Calculated properties

Compound & Symmetry & System & Method & Remark & Result \\
\hline
pristine NiSi(010) in the Pnma setting, where b is the smallest lattice parameter & - & HfCl4 adsorbed on a full inhibitor layer of aniline (bound by aniline → C6H6N* + H*; 2.7 per nm²), less one molecule per cell,, in-plane cell area 1.13 nm² & transition-state theory on r²SCAN+rVV10 & not checked against measurements; the slab has a lower form; with estimated vibrations & activation energy for molecular desorption from the Arrhenius equation at 250 °C 1.31 eV; lg(A/s⁻¹) for desorption of the undissociated molecule, T = 250 °C 18.0; lg(k$_{des}$/s⁻¹), molecular desorption, T = 150 °C 2.4; lg(k$_{des}$/s⁻¹), molecular desorption, T = 250 °C 5.4; lg(k$_{des}$/s⁻¹), molecular desorption, T = 350 °C 7.4 \\
the gas-phase dissociative ionization e⁻ + NbOF → NbO⁺ + F + 2 e⁻ & - & - & B2GP-PLYP-D3(BJ)//ωB97X-D3(BJ) & not checked against measurements & thermodynamic energy threshold E$_{thr}$ at 0 K 12.90 eV \\
[In(NH$_3$)$_3$(OH)(H$_2$O)$_2$]2+ (solvent: water) & - & singlet state, octahedral geometry & ωB97M-V/SMD//B3LYP-D4 with no outer waters & - & ε$_{HOMO}$ -10.664 eV; LUMO eigenvalue (state may have diffuse character) 0.086 eV; solvation energy from a continuum solvent model -911.3 kJ mol⁻¹; dipole moment μ about the centre of mass 8.62 D \\
methylated silica glass (SiCOH) with three Si atoms for every two methyl groups (simulation cell Si$_{27}$C$_{18}$O$_{45}$H$_{54}$) & - & reaction Si-O + HBr → Si-Br + H-O of one molecule with one Si-O bond, for a single site chosen for its low-energy product, bond length 1.64 Å, the Si under attack bound to 3 O and 1 C and the departing O to 2 Si at 134° to that bond & r²SCAN+rVV10 & the glass is a bond-switching model; rough, as the saddle's unstable mode wasn't resolved & ZPE correction to the TS energy (relative to the gas-phase molecule and the empty glass) 0.11 eV \\
native oxide of tungsten, modeled as amorphous WO$_3$ with 4.1 OH per nm² & - & reaction O-H* + MoCl5 → O-MoCl4* + HCl at a full inhibitor layer of butylphosphonic acid (bound by BuPO3H2 + OH* → PC4H10O3* + H2O; 1.4 per nm²), less one molecule per cell,, lateral cell area 1.46 nm², under 10 Pa of gas & transition-state theory on r²SCAN+rVV10 & not checked against measurements; one patch of a glass that a learned potential made; with estimated vibrations & log₁₀ of the net reaction rate per surface site (s⁻¹) at 250 °C, side reactions ignored 2.8; log₁₀ of the net reaction rate per surface site (s⁻¹) at 400 °C, side reactions ignored 2.0; log₁₀ of the net reaction rate per surface site (s⁻¹) at 550 °C, side reactions ignored 1.5 \\
TiN & No. 225 & fluorine trapped by the nitrogen vacancy, F with 6 Ti and 12 N neighbors, including N vacancy formation, chemical potentials from gaseous F$_2$ for F and the pure element for N & r²SCAN+rVV10 on rescaled r²SCAN geometries & not checked against measurements & solution energy E$_{sol}$ excluding zero-point energy -0.17 eV; solution energy including r2SCAN zero-point energy -0.15 eV \\
a free-standing (110) film of 8 cation layers cut from monoclinic (P21/c) ZrO2 & - & at +3% biaxial strain, bare & one-shot HSE06 on r²SCAN+rVV10 orbitals and geometries & not checked against measurements; the k-mesh can miss a band edge & energy from the valence band maximum to the vacuum level (average of both surfaces) 6.93 eV; depth of the conduction band minimum below the vacuum level, averaged over both faces 1.58 eV; calculated energy band gap (counting any surface states) 5.35 eV \\
rhodium–bismuth neutral-atom pair in isolation & - & lowest state found, referenced to the free atoms & scalar-relativistic LDA & not checked against measurements; lacks spin-orbit coupling, which matters here & E$_{int}$ at R = 2 Å -1.722 eV; E$_{int}$ at R = 2.2 Å -3.640 eV; E$_{int}$ at R = 2.4 Å -3.871 eV \\
AlClF$_2$ adsorbed on CoAl(110) exposing both Al and Co atoms & - & - & r²SCAN+rVV10//rev-vdW-DF2 & the same calculation in rev-vdW-DF2 missed its lab check; the slab's lower magnetic state isn't used & ΔE$_{ads}$ (negative for stable adsorption) -2.27 eV; formation energy referenced to solid Al and gas-phase HCl, HF and H$_2$ -5.85 eV \\
MoF$_6$ on clean RuO$_2$(110) & - & molecular adsorbate, areal density 0.85 nm⁻² & r²SCAN+rVV10 & the slab's magnetism is unchecked; the slab's magnetism is probably much exaggerated; at best metastable, as a reacted form is lower in r2SCAN+rVV10 & shortest F_ads–Ru_surf bond distance 2.06 angstrom; largest adsorption-induced change in Mo-F bond length 0.210 angstrom \\
gas-phase reaction AsH2(OEt) → AsH3 + MeCHO & - & - & CCSD(T)//PBE0-D3(BJ) & not checked against measurements & enthalpy of activation, ΔH‡, at T = 298 K for one step 289.1 kJ mol⁻¹ \\
Hf monomer on Ni(111) & - & - & r²SCAN+rVV10 & this method missed its lab check on metal adatoms & E$_b$ of the adatom relative to the free atom (negative = bound) -6.633 eV \\
gaseous RuF(CO)⁺ & - & triplet, cation of: carbonylfluororuthenium & ωB97M-V//ωB97X-D3(BJ) & a ground state's spin is unsure & change in electronic energy from triplet to quintet 0.09 eV \\
polar orthorhombic (Pca21) HfO$_2$ & - & (111) film, ε$_{xx}$ = ε$_{yy}$ = 0% & r²SCAN & not checked against measurements & a-axis length 5.247 angstrom; b-axis lattice constant 5.030 angstrom; c 5.059 angstrom \\
SiFI$_2$_ads → SiFI_ads + I_ads on silicon-terminated tetragonal MoSi$_2$(112) & - & - & rev-vdW-DF2 & not checked against measurements & ΔE of reaction with adsorbates at infinite separation -0.30 eV \\
otherwise clean Si(001)-2×1 under −3.0% in-plane strain & - & reaction SiH2Cl* → SiH2* + Cl* (decomposition of an adsorbed fragment; the group's Cl moves to a surface Si atom that is three or more bonds from its site, and its Si atom bonds to a surface Si atom that is two bonds from its site) at the two atoms of one dimer (Si-SiH2Cl and Si-Cl), in-plane supercell area 2.22 nm² & transition-state theory on RPBE//r²SCAN+rVV10 & r2SCAN+rVV10 missed its lab check on barriers; a state with two lone dangling bonds may have a lower, spin-polarized form & log10[k(400 °C)/s⁻¹] 6.5; log10[k(600 °C)/s⁻¹] 7.7; log10[k(800 °C)/s⁻¹] 8.4; log10[k(1000 °C)/s⁻¹] 8.9 \\
TaNi3 & P21/m & r2SCAN structure, axes a < b < c & PBEsol + Boltzmann transport with a constant mean free path & the same calculation in r2SCAN missed its lab check; the mean Hall coefficient's sign depends on the scattering that is assumed; so anisotropic that a polycrystal's value can lie far from the mean & ordinary R$_H$ at 295 K (low-field limit, directional average, negative if electron-like) -0.105 ×10⁻¹⁰ m³/C \\
ZrO$_2$:Sc (Pca2₁, 6.25% cation-site substitution, 1.56% of O sites vacant for charge balance) & - & (001) epitaxial film, -1% biaxial strain, alloy modeled by one Zr$_{30}$Sc$_2$O$_{63}$ SQS & DFT-LDA & not checked against measurements & a-axis length 5.149 angstrom; b-axis lattice constant 4.965 angstrom; c 5.077 angstrom \\
wurtzite GaN & P63mc & vacancy of Ga next to interstitial H, charge -1, spin 1/2, about C1 symmetry, nucleus: Ga with 4 N at 1.93 to 1.95 Å, 1.93 Å from the atom with the most spin & HSE & - & ⁶⁹Ga quadrupolar coupling constant C$_Q$ 11.7 MHz; EFG asymmetry parameter η 0.22; spin density integrated over the atom's Voronoi cell -0.004 electrons; l = 0 projected spin population in the atom's PAW sphere -0.006 electrons; local p-channel spin population (PAW-sphere projection) -0.011 electrons; integrated d spin density inside the atomic PAW sphere 0.009 electrons \\
bare Si0.5Ge0.5(100), with buckled dimers (p(2×2)) & - & C atom (bonded to 3 F and C; one of 2 alike) of intact adsorbed hexafluoroacetylacetone (enol), coverage 0.82 per nm² & r²SCAN on r²SCAN+rVV10 geometries & one random arrangement of the alloy; less sure, as electrons probably drifted into a level that the hole pulls down & atoms-in-molecules (AIM) charge on C with the core vacancy present and its charge counted 0.85 e; adsorbate Bader electron gain in the core-hole state (overstates charge transfer) 0.25 \\
the reaction Ru(acac)2(CO)2* → Ru(CH3C(O)CC(CH3)O)(acac)(CO)2* + H* on Al-terminated RuAl(100) & - & acac: acetylacetonate & r²SCAN+rVV10//rev-vdW-DF2 & this method puts whole depositions too far uphill; a bond is so stretched that an adsorbate may be little more than its pieces & ΔE of reaction with adsorbates at infinite separation -0.77 eV \\
the aqueous equilibrium [ZrCl2(OH)2(H2O)2] ⇌ [ZrCl2(OH)3(H2O)]⁻ + H⁺ & - & - & LC-ωPBE-D3(BJ)/SMD//B3LYP-D4 with no outer waters and a literature proton hydration energy & the same calculation in ωB97M-V/SMD missed its lab check; the method's mean absolute error on like measurements is 4.1 log units & −log₁₀ K$_a$ (T = 25 °C) 6.1 \\
gaseous SiH3(NHMe)⁺ & - & doublet, cation of: (methylamino)silane & ωB97X-D3(BJ) & - & maximum integrated Hirshfeld spin density on one terminal H atom directly bound to the central Si 0.04; Hirshfeld spin population on the methylamido ligand 0.90 \\
electron-induced dipolar dissociation of gaseous GaOI into O⁻ and GaI⁺ & - & - & r²SCAN-D4//ωB97X-D3(BJ) & not checked against measurements & thermodynamic energy threshold E$_{thr}$ at 0 K 10.98 eV \\